Calculated properties

Task: estimate the r2SCAN result for orthorhombic Ti2Si3 [Fmmm, orthorhombic].
Answer: absorption cross section per unit volume of a small sphere in water from 400 to 700 nm 12 μm²/μm³ and absorption cross section per unit volume of a small sphere in water from 700 to 1350 nm 4.7 μm²/μm³

Task: estimate the r2SCAN result for hexagonal GaNbTiN [P-6m2, hexagonal].
Answer: bulk resistivity times mean free path along the axis where the product is largest 26.9 ×10⁻¹⁶ Ω m²

Task: estimate the r2SCAN result for tetragonal RhRuZr2 [P4/mmm, tetragonal].
Answer: absorption cross section per unit volume of a small sphere in water from 400 to 700 nm 13 μm²/μm³ and absorption cross section per unit volume of a small sphere in water from 700 to 1350 nm 6.3 μm²/μm³

Task: estimate the r2SCAN result for ScZr2 [Cmcm].
Answer: Sc 3d orbital occupancy per atom 1.8, band center ε_3d − E_F of occupied Sc states -1.10 eV, Zr 4d orbital occupancy per atom 3.1 and band center ε_4d − E_F of occupied Zr states -1.21 eV

Q: What does HSE06 give for cubic Pd5Se8 [F-43m, cubic]?
A: The computed VBM–CBM gap is 0.00 eV.

Q: What does HSE06 give for cubic Mo2MgO4 [Fd-3m, cubic]?
A: The computed VBM–CBM gap is 2.71 eV.

Q: What does r2SCAN give for tetragonal AlWV2 [P4/mmm, tetragonal]?
A: The ΔE_f is -0.19 eV/atom.

Q: What does r2SCAN give for tetragonal ZrPbO4 [I4_1md, tetragonal]?
A: The principal EFG component V_zz at the Pb site is 16.2 ×10²¹ V/m², the asymmetry parameter of the electric field gradient at Pb is 0.45, the principal EFG component V_zz at the Zr site is 7.50 ×10²¹ V/m², the asymmetry parameter of the electric field gradient at Zr is 0.38, the Zr NQCC (absolute value) is 31.9 MHz and the highest-frequency Zr NQR line is 9.33 MHz.

Task: estimate the r2SCAN+U+rVV10 shifted to the HSE06 gap result for monoclinic MoP5O15 [P2_1/m, monoclinic].
Answer: index of refraction along b at a wavelength of 589 nm 1.66, n (λ = 589 nm, E at 11° to c) 1.80 and refractive index at 589 nm in a direction 25° from the a axis 1.86

Task: estimate the r2SCAN result for LaY2ScSe4 [P2/m].
Answer: La 5d orbital occupancy per atom 2.3, La 4f orbital occupancy per atom 0.2, band center ε_4f − E_F of occupied La states -2.38 eV, Y 4d orbital occupancy per atom 2.1, Sc 3d orbital occupancy per atom 1.9 and band center ε_3d − E_F of occupied Sc states -2.68 eV

Task: estimate the r2SCAN+U shifted to the HSE06 gap result for tetragonal MoVGaO6 [P4_2nm, tetragonal].
Answer: computed offset of the absorption onset above the band gap 0.21 eV, direct optical absorption onset E_onset at 10 μm⁻¹ 3.01 eV, direct contribution to the absorption coefficient at 589 nm 1.9 per μm and η_max of an ideal 0.5 μm thick solar cell (direct transitions only) 20.0 %

Q: What does r2SCAN give for monoclinic Cu4Dy4K2Se9 [C2/m, monoclinic]?
A: The shear modulus μ is 30.3 GPa, the Young modulus is 75.9 GPa, the ν is 0.25, the calculated density is 6.22 g/cc, the bulk modulus −V(∂P/∂V) is 50.7 GPa and the universal anisotropy index (5G_V/G_R + K_V/K_R − 6) is 0.24.

Q: What does HSE06 give for NaLi2VF6 [R3]?
A: The largest absolute integrated magnetization in any V atomic sphere is 1.55 μ_B.

Q: What does r2SCAN give for tetragonal AgKH2 [I-42d, tetragonal]?
A: The shortest Ag–H distance is 1.85 Å and the shortest K–H distance is 2.79 Å.

Task: estimate the r2SCAN result for KCdZn2(BO3)2F [P-31c].
Answer: Pugh ratio (K/G) 2.66, longitudinal sound velocity 5.66 km s⁻¹, shear wave velocity 2.83 km s⁻¹, v_m 3.18 km s⁻¹, characteristic Debye temperature Θ 405 K and κ_L,min 1.2 W/mK

Q: What does r2SCAN+rVV10 give for tetragonal RaLiPo2 [P4/nmm, tetragonal]?
A: The shortest Li–Po distance is 2.93 Å, the NN Po–Po separation is 3.47 Å and the shortest Ra–Po distance is 3.65 Å.

Task: estimate the r2SCAN result for orthorhombic Ag5Pd6S [Immm, orthorhombic].
Answer: avg. Bader vol. (Pd) 16.0 Å³, avg. Bader vol. (Ag) 16.1 Å³ and avg. Bader vol. (S) 13.7 Å³

Q: What does r2SCAN give for monoclinic Zn2NiSr2 [C2/m, monoclinic]?
A: The Ni 3d orbital occupancy per atom is 9.2, the band center ε_3d − E_F of occupied Ni states is -1.43 eV, the Zn 3d orbital occupancy per atom is 10 and the band center ε_3d − E_F of occupied Zn states is -7.37 eV.

Q: What does r2SCAN+U+rVV10 give for Rb3TiCl6 [P-1]?
A: The effective mass of electrons at an angle of 10° to [1−10] is 5.5 mₑ, the effective mass of electrons at an angle of 13° to [110] is 11 mₑ and the conduction-band effective mass at 16° from the normal to the (001) plane is 17 mₑ.

Q: What does r2SCAN+rVV10 shifted to the HSE06 gap give for monoclinic tin(II) fluoroborate [C2/m, monoclinic]?
A: The long-wavelength index of refraction is 1.56, the high-frequency relative permittivity is 2.43, the RI at 589 nm is 1.57, the birefringence in the long-wavelength limit is 0.023, the birefringence (λ = 589 nm) is 0.024 and the Abbe number is 47.

Task: estimate the r2SCAN result for orthorhombic InSbP4O14 [Pna2_1, orthorhombic].
Answer: elastic constant C11 131 GPa, elastic constant C12 21.2 GPa, elastic constant C13 22.2 GPa, elastic constant C22 167 GPa, elastic constant C23 22.2 GPa and elastic constant C33 146 GPa

Task: estimate the r2SCAN+rVV10 result for ZrSe2Br2 [P-1].
Answer: hole mass m_h at 21 degrees from [01−1] 0.99 mₑ, hole eff. mass (16° from a) 2.2 mₑ and hole mass m_h at 10 degrees from [1−1−1] 7.9 mₑ

Task: estimate the r2SCAN result for rhombohedral TaLaN2 [R-3m, rhombohedral].
Answer: absorption cross section per unit volume of a small sphere in water from 400 to 700 nm 38 μm²/μm³ and absorption cross section per unit volume of a small sphere in water from 700 to 1350 nm 3.7 μm²/μm³

Task: estimate the r2SCAN result for Sc4Ir2Zn [R-3m].
Answer: lightness (L*) 72, a* value 1, CIELAB b* 6 and CIELAB chroma 6

Task: estimate the r2SCAN result for triclinic Ti6Bi7CaO24 [P1, triclinic].
Answer: shortest Ti–O distance 1.73 Å, shortest Bi–O distance 2.19 Å and shortest Ca–O distance 2.35 Å

Q: What does r2SCAN give for cubic CuAcO3 [Pm-3m, cubic]?
A: The volume is 12.0 Å³ per atom.

Q: What does r2SCAN give for orthorhombic Pd5IrLa6 [Immm, orthorhombic]?
A: The avg. Bader vol. (La) is 21.8 Å³, the avg. Bader vol. (Ir) is 29.1 Å³ and the avg. Bader vol. (Pd) is 26.5 Å³.

Q: What does r2SCAN+U shifted to the HSE06 gap give for monoclinic CoCsHP3O10 [C2, monoclinic]?
A: The refractive index at 589 nm nearly normal to the ab plane is 1.62, the index of refraction along b at a wavelength of 589 nm is 1.71 and the refractive index at 589 nm in a direction 8° from the a axis is 1.75.

Task: estimate the r2SCAN+rVV10 result for triclinic C10H8N2O4S [P-1, triclinic].
Answer: bulk elastic modulus 18 GPa

Task: estimate the r2SCAN result for orthorhombic PbK2GeO4 [Pmn2_1, orthorhombic].
Answer: electron effective mass 0.79 mₑ

Task: estimate the r2SCAN result for monoclinic PuCrHgO6 [P2_1/c, monoclinic].
Answer: ΔE_f -1.93 eV/atom

Task: estimate the r2SCAN result for orthorhombic GaZn2Y [Amm2, orthorhombic].
Answer: Y 4d orbital occupancy per atom 2.6, band center ε_4d − E_F of occupied Y states -2.37 eV, Zn 3d orbital occupancy per atom 9.9, band center ε_3d − E_F of occupied Zn states -7.62 eV, Ga 4s orbital occupancy per atom 1.2 and band center ε_4s − E_F of occupied Ga states -6.84 eV